Computed values

| crystal | symmetry | system | method | remark | result |
|---|---|---|---|---|---|
| KAsF6 | C2/m | (010) surface, 11.5 Å film | DFT (r2SCAN) | - | VBM depth below vacuum 10.0 eV |
| ZrAuIn | P63mc | (11-20) surface, 11.4 Å film | TM | - | average DOS within approximately ±0.2 eV of the Fermi level 0.857 states/eV per atom |
| Hf4SnGe | P4/mcc | - | SevenNet-0 (machine-learned potential) | - | incompressibility 116 GPa |
| hexagonal Se2SnZn | No. 186 | 2D form, layer number N = 1 | DFT-LDA | doubtful | electron affinity 5.1 eV |
| Y4Sc3InN8 | R3m | neutral Y vacancy (site 4 of 4), 48-atom cell | DFT (r2SCAN) | - | average outward breathing displacement of the defect's nearest neighbours 0.177 Å; largest displacement of a host atom 0.182 Å |
| hexagonal indium(I) selenide | No. 194 | neutral Se-site vacancy, 24 atoms per supercell | DFT (r2SCAN) | - | average DOS within approximately ±0.4 eV of the Fermi level 0.320 states/eV per atom |
| Ta3V2C5 | C2/m | (100) surface, 17.7 Å film | DFT (PBEsol) | - | WF 4.3 eV |
| Mg4Cd2Y3Ag3 | Imm2 | - | DFT-LDA | - | average DOS within approximately ±0.4 eV of the Fermi level 0.488 states/eV per atom |
| barium disilicide | - | thin (010)-oriented layer, thickness ≈ 8 Å, Sr substituted for the outermost Ba | DFT (r2SCAN) | - | theoretical bandgap energy 0.0 eV |
| Mg2Ge | P31m | - | rev-vdW-DF2 | - | average DOS within approximately ±0.4 eV of the Fermi level 0.234 states/eV per atom |
| trigonal C2P2TiV3 | No. 156 | (11-20) surface, d_slab = 6.1 Å | HSEsol | doubtful: it includes the strain energy of another functional's geometry | surface energy per unit area 3.0 J/m^2 |
| monoclinic ordered Zr1.25Ti0.75O | No. 8 | - | TM | - | average DOS within approximately ±0.4 eV of the Fermi level 0.428 states/eV per atom |
| trigonal InSb2Zn2 | No. 164 | (11-20) surface, d_slab = 4.3 Å | hybrid DFT (HSE06) | doubtful | WF 4.7 eV |
| monoclinic AsGa3In2P4 | No. 8 | (010) surface, d_slab = 8.0 Å | hybrid DFT (HSE06) | - | surface energy per unit area 0.7 J/m^2 |
| murdochite-type Mg6MnO8 | - | - | hybrid DFT (HSE06) | - | theoretical widest gap in the density of states around E_F 4.345 eV; theoretical HOMO-LUMO gap 4.345 eV; largest atomic spin magnetic moment 2.779 Bohr magnetons |
| zircon-type ytterbium orthovanadate | - | (110) surface, d_slab = 9.9 Å | PET-OMat-S (machine-learned potential) | - | surface energy per unit area 0.8 J/m^2 |